First-principles data

| Crystal | Space group | Functional | Remark | ΔH_mix relative to HfSn₂GeO₈ (Immm) and HfW₂GeO₈ (Immm) [meV/atom] |
|---|---|---|---|---|
| HfSnWGeO₈ | Imm2 | DFT (PBE) | doubtful: it includes the strain energy of another functional's geometry | 19.93 |